Computed values

When IrPtGe (iridium platinum germanide) [No. 216] is calculated with DFT (PBEsol) (remark: without LO-TO splitting), the ω_max(Γ) is 246 cm^-1.